With r2SCAN+U, we obtain for K2BaMnV2O8 [P-3m1] a bulk modulus B of 73 GPa.

Calculations on TiV2O7 [Pa-3] with r²SCAN yield a bulk modulus B of 68 GPa.

With r²SCAN, we obtain for Ca₂IrSi₂ [C2/m] a bulk modulus B of 73 GPa.

Calculations on MgZrN₂ [R-3m] with r²SCAN yield a bulk modulus B of 190 GPa.

With r2SCAN+rVV10, we obtain for RbBi [P2₁/c] a bulk modulus B of 12 GPa.

Calculations on La₂Ti₂O₅Se₂ [C2/m] with r²SCAN yield a bulk modulus B of 79 GPa.

With r²SCAN, we obtain for Ca2Ir2Ge2C [C2/m] a bulk modulus B of 88 GPa.

Calculations on TiTaAl [P6₃/mmc] with r²SCAN yield a bulk modulus B of 156 GPa.

Calculations on Mg₂Pd₃Zn [P4/mmm] with r²SCAN yield a bulk modulus B of 118 GPa.

Calculations on LaRhPtP₂ [P4/nmm] with r²SCAN yield a bulk modulus B of 154 GPa.

With r²SCAN, we obtain for BaAu4Al8Si [P4mm] a bulk modulus B of 96 GPa.

Calculations on MgCo₆P₄ [P-6m2] with r²SCAN yield a bulk modulus B of 213 GPa.

Calculations on Ca₂AlVO₅ [Cm] with r2SCAN+U yield a bulk modulus B of 144 GPa.

Calculations on Co₂Fe₃Ti(PO₄)₆ [R3] with r2SCAN+U yield a bulk modulus B of 132 GPa.

Calculations on Li₆NBr₃ [P2₁/c] with r²SCAN yield a bulk modulus B of 26 GPa.

With r2SCAN+rVV10, we obtain for TiSe₅ [Cmcm] a bulk modulus B of 32 GPa.